Computed values

Task: estimate the GGA-PBE result for Co₃FeZr₂ (P6₃/mmc, no. 194).
Answer: max. atomic moment 2.07 μ_B, J_s 0.00 T, magnitude of the spin polarisation of the Fermi-level density of states 0.0 % and energy change from FM to the most stable non-FM ordering -4.7 meV per magnetic atom

Task: estimate the r²SCAN result for TiCo₃Se₄ (P-4, no. 81).
Answer: max. atomic moment 2.18 μ_B and J_s 0.00 T

Task: estimate the r2SCAN+U result for Fe₃SiO₅ (C2/m, no. 12) (remark: the magnetic order is undecided).
Answer: max. atomic moment 3.48 μ_B, J_s 0.00 T and energy change from FM to the most stable non-FM ordering -45 meV per magnetic atom

Task: estimate the r2SCAN+rVV10 result for NiCuS₆ (P2/m, no. 10) (remark: the magnetic order is undecided).
Answer: max. atomic moment 0.98 μ_B, J_s 0.00 T, magnitude of the spin polarisation of the Fermi-level density of states 0.0 % and energy change from FM to the most stable non-FM ordering -1.6 meV per magnetic atom

Task: estimate the r²SCAN result for EuNbO₄ (europium orthoniobate) (I4₁/a, no. 88) (remark: the magnetic order is undecided).
Answer: max. atomic moment 5.97 μ_B, J_s 0.91 T and energy change from FM to the most stable non-FM ordering 0.0 meV per magnetic atom

Task: estimate the r2SCAN+U result for MoSmO₃ (R3c, no. 161) (remark: 4f moments left out).
Answer: max. atomic moment 1.68 μ_B, J_s 0.00 T and energy change from FM to the most stable non-FM ordering -60 meV per magnetic atom

Task: estimate the r²SCAN result for RePtF₆ (C2/m, no. 12).
Answer: max. atomic moment 1.32 μ_B, J_s 0.00 T and energy change from FM to the most stable non-FM ordering -7.7 meV per magnetic atom

Task: estimate the r2SCAN+rVV10 result for Cs2MnZnAs2 (Pccm).
Answer: max. atomic moment 4.09 μ_B, J_s 0.00 T and energy change from FM to the most stable non-FM ordering -195 meV per magnetic atom

Q: What does r2SCAN+U give for MnSiO₃ (manganese(II) metasilicate) (R-3, no. 148)?
A: The max. atomic moment is 4.12 μ_B, the J_s is 0.00 T and the energy change from FM to the most stable non-FM ordering is -70 meV per magnetic atom.

Q: What does r²SCAN give for GaMnY (P-62m, no. 189) (remark: the magnetic order is undecided)?
A: The max. atomic moment is 4.02 μ_B, the J_s is 0.00 T, the magnitude of the spin polarisation of the Fermi-level density of states is 0.0 % and the energy change from FM to the most stable non-FM ordering is -191 meV per magnetic atom.

Task: estimate the GGA-PBE result for VK₂Se₃ (Cmc2₁, no. 36).
Answer: max. atomic moment 1.02 μ_B, J_s 0.06 T and energy change from FM to the most stable non-FM ordering 0.4 meV per magnetic atom

Q: What does r²SCAN give for Ir₂EuP (R-3m, no. 166)?
A: The max. atomic moment is 6.74 μ_B, the J_s is 0.00 T, the magnitude of the spin polarisation of the Fermi-level density of states is 0.0 % and the energy change from FM to the most stable non-FM ordering is -1 meV per magnetic atom.